Simulation summary

| compound | symmetry | theory | Raman efficiency dS/dΩ of the most intense line [×10⁻⁹ per cm per sr] | Raman efficiency summed over all modes [×10⁻⁹ per cm per sr] |
|---|---|---|---|---|
| 6H-zinc monoselenide | P6_3mc, #186 | DFT (r2SCAN) | 8.0 | 26 |